Simulation summary

* GaAl4PAs4 in R3m, -1% equibiaxial strain in (0001): r2SCAN cell volume per atom 22.0 Å³/atom
* AlBN2 in P-6m2: PBE+D3(BJ) cell volume per atom 12.2 Å³/atom